Computed values

Formula  Space group  measured  Theory  Energy of formation [eV/atom]
rhombohedral BiGa3S6  R3  -  r²SCAN  -0.6
trigonal As2Mg3  -  As2Mg3 (phase not stated): formation enthalpy -88.8 kcal/mol (298 K)  HSE06  -0.7